Task: estimate the DFT-PBE result for an In4GaPAs4(010) slab [Imm2] (4.2-Å-thick slab) (remark: doubtful: it includes the strain energy of another functional's geometry).
Answer: E_surf 0.4 J m⁻²

Q: What does PET-OMat-S (machine-learned potential) give for the (100) surface of CoNiAl2 [Pmma] (4.0 Å film)?
A: The E_surf is 1.8 J m⁻².